Q: What does transition-state theory on optB88-vdW//r2SCAN+rVV10 (no better than guessing on published processes) give for the initial uptake of RuO4 after the inhibitor pyridine (100 Pa; a layer with a one-molecule gap in each cell wherever it stays) on clean TiN(100) vs. a-SiO2 with 4.1 OH/nm² (P_prec = 10 Pa) (remark: r2SCAN+rVV10 missed its lab check on sticking probabilities; first steps on ideal surfaces, not a film's selectivity; one patch of a glass that a learned potential made; the limits are for a further step that takes 1 s or no time; the slab has a lower form; this approach missed its lab check on selectivity; uptake on TiN(100) may be too high)?
A: The log₁₀ of uptake rate on TiN(100) over SiO2 (lower limit, 150 °C) is 10.1, the log₁₀ of uptake rate on TiN(100) over SiO2 (lower limit, 250 °C) is 9.0, the log₁₀ of uptake rate on TiN(100) over SiO2 (lower limit, 350 °C) is 8.2, the upper limit of lg(R_TiN(100)/R_SiO2) at T = 150 °C is 22.2, the upper limit of lg(R_TiN(100)/R_SiO2) at T = 250 °C is 21.1 and the upper limit of lg(R_TiN(100)/R_SiO2) at T = 350 °C is 20.3.